First-principles data

formula  space group  theory  calculated largest gap near E$_F$ [eV]  calculated ε(lowest unoccupied) − ε(highest occupied) [eV]
Rb2Zn3S4  Ibam  M08-SO  5.362  5.362